ThAgAsO (space group P4/nmm) / hybrid DFT (HSE06) / formation energy -1.99 eV/atom
LaPt$_{2}$Au$_{3}$ (space group P6/mmm, no. 191) / DFT (r2SCAN) / formation energy -0.63 eV/atom
LB4 (space group I4$_{1}$cd, no. 110) / r²SCAN+rVV10 / formation energy -2.62 eV/atom [experiment: formation enthalpy -804 kcal/mol, or -2.68 eV/atom (298 K)]
Li₆RbTe (space group P4/mmm, No. 123) / DFT-PBEsol / formation energy -0.22 eV/atom
SrRhSi (space group Pnma, no. 62) / DFT (r2SCAN) / formation energy -0.65 eV/atom
AcSeBr (space group P21/c) / DFT (r2SCAN) / formation energy -2.38 eV/atom
HgCd$_{3}$Te$_{2}$Se$_{2}$ (space group C2/m, no. 12) / DFT (r2SCAN) / formation energy -0.44 eV/atom
SbB$_{3}$O$_{6}$ (space group C2, no. 5) / r²SCAN+rVV10 / formation energy -2.32 eV/atom
Zr$_{3}$Po$_{3}$Cl$_{14}$ (space group P1, no. 1) / HSE06+D3 / formation energy -1.57 eV/atom
NaPdTe (space group P4/nmm) / DFT (r2SCAN) / formation energy -0.64 eV/atom
LaBiO$_{2}$Se (space group I4mm, no. 107) / DFT (r2SCAN) / formation energy -2.22 eV/atom
Sr4Re7O28Cl (space group P1) / DFT (r2SCAN) / formation energy -2.20 eV/atom